Within r²SCAN, an O atom (neighbours Ga at 1.84 Å (which has 4 O), Zn at 1.91 Å (4 O), Zn at 2.01 Å (3 O); 3.02 Å from the defect) at interstitial H (charge -1; as H on metal; nearest metals Zn at 1.7 Å, Zn at 1.8 Å, Ga at 3.3 Å, In at 3.5 Å and In at 3.6 Å) in low-density amorphous InGaZnO4 (5.24 g/cm³) (remark: not checked against measurements; a learned potential made the glass; usually not the lowest form at this charge; includes a lasting rearrangement of the glass; without the cell's charged background, about 0.2 eV higher per unit of positive charge; with the core hole its sign may differ) is found to have an initial-state oxygen 1s core-electron binding energy minus its mean value in the film without defects of 0.20 eV and a ΔE_B(O 1s, initial state) with respect to the same site in the defect-free cell of 0.66 eV.